HISS predicts that Ge on Si's site next to interstitial H in 4H-SiC in P63mc (on the quasi-cubic site of Si, net spin 0 μB at charge +1 and 1 μB at charge 0, in a metastable form at charge +1) (remark: one charge is never the lowest (negative U); one vibration describes it poorly; from an extrapolated curve; such barriers missed their lab check, and real ones can be far lower) has a classical capture barrier from the configuration-coordinate curves (electron capture at charge +1) of 0.21 eV, a Marcus capture barrier (electron capture at charge +1) of 0.21 eV and a Marcus capture barrier (hole capture at charge 0) of 0.02 eV.